Calculated properties

[HSE06] BeCl2 (P42/nmc): calculated band gap = 6.56 eV